Simulation summary

Compound & Space group & System & Functional & Remark & Result \\
\hline
GdSc0.25Ga0.75O3 & Pnma & random alloy & r2SCAN & - & mean first-shell distance R for Ga–O pairs 2.00 Å; mean first-shell distance R for Sc–O pairs 2.07 Å \\
dolomite CaMg(CO3)2 & R-3 & lithium replacing calcium (Li(Ca)) & r2SCAN with HSE06 band edges & further charges may be stable & (0/-1) acceptor level above the valence band 2.04 eV; (0/-1) acceptor level below the conduction band 5.17 eV \\
monoclinic BaCaFeF7 (barium calcium iron fluoride) & P2/c & (0 0 1) slab, outermost layer 3 F, subsurface Ba & r2SCAN+U & - & E_surf 0.30 J/m² \\
tetragonal BaMg2OsH8 (barium magnesium osmium hydride) & P42/mmc & (1 0 1) slab, outermost layer half a plane of H, subsurface H, from the bulk band edges & HSE06 & - & E_vac − E_VBM 5.79 eV \\
rhombohedral Ca4PdO6 (calcium palladium oxide) & R-3c & - & r2SCAN & - & closest Pd–O contact distance 2.02 Å; closest Ca–O contact distance 2.32 Å \\
ullmannite-type BiIrSe(1 0 0) surface & - & outermost layer BiSe, subsurface Ir, from the bulk band edges & r2SCAN & - & electron affinity χ 4.24 eV \\
orthorhombic La2OSe2(1 0 0) surface & Pnma & outermost layer Se, subsurface La & r2SCAN+rVV10 & - & direction-averaged surface stress (tensile positive) 0.1 N/m \\
Sr2IrIn8 & P4/mmm & (101) surface, ending in half a plane of In over In and Sr & r2SCAN & - & Δz of surface In (positive away from the slab center) -1.59 Å \\
diamond (C) & - & complex of substitutional aluminum and a carbon interstitial (Al(C)–C(i)) & r2SCAN & - & Eb (Al(C) (q = -1) + C(i) (q = +1) → (Al(C)-C(i)) (q = 0), isolated defects minus complex) 2.72 eV; Eb (Al(C) (q = -1) + C(i) (q = 0) → (Al(C)-C(i)) (q = -1), isolated defects minus complex) 1.44 eV; Eb (Al(C) (q = -1) + C(i) (q = -1) → (Al(C)-C(i)) (q = -2), isolated defects minus complex) 1.64 eV \\
CdTe (cadmium telluride) & - & complex of phosphorus replacing tellurium and phosphorus replacing tellurium (P(Te)–P(Te)) & HSE06 & - & Eb (EF = Ev + Eg/2, isolated defects minus complex) -0.32 eV; Eb (n-type limit, EF = Ec, isolated defects minus complex) -0.32 eV \\
monoclinic HfZrO4 (hafnium zirconium oxide) & Pc & hafnium vacancy (V(Hf)), an ordered alloy & HSE06 & v_Hf(0) can rearrange into a lower defect; the host may rearrange around v_Hf(0); v_Hf can rearrange into a lower defect & net magnetic moment of the defect with charge 0 0 Bohr magnetons \\
orthorhombic V2B3 (vanadium boride) & Cmcm & (0 1 0) slab, outermost layer V, subsurface B & r2SCAN & - & Δz of surface V (positive away from the slab center) -0.07 Å \\